At the DFT (PBEsol) level, the neutral vacancy in Co (Fm-3m, No. 225) (27-site supercell, all Δμ = 0 relative to the elemental phases) shows an E_f of 2.00 eV. As measured, Co (fcc, Fm-3m) has a vacancy formation energy of 1.25 eV (polycrystal, 833 to 1333 K, inferred from quenched-in internal friction, attribution to single vacancies uncertain, quenching).
According to DFT (PBEsol), a Ge-on-B substitution in calcite-type GaBO3 (1/8 substitution) has a calculated widest DOS gap near the Fermi level EF of 2.946 eV and a calculated energy separation between the highest filled and lowest empty states of 0.000 eV.
At the B3LYP level, an Ag-on-Si substitution (site 2 of 4) in SiO2 (C2, No. 5) (25% Ag substitution) shows a calculated widest DOS gap near the Fermi level EF of 3.502 eV, a calculated energy separation between the highest filled and lowest empty states of 1.584 eV, a cell spin magnetic moment of 1 μ_B and a max. atomic spin moment ms of 0.394 μ_B. In experiments on undoped SiO2 (phase not stated), the band gap is 8.8 eV (approximate value).
At the DFT-LDA level, In4As3P (P-43m, No. 215) shows a V/N of 26.7 Å³/atom.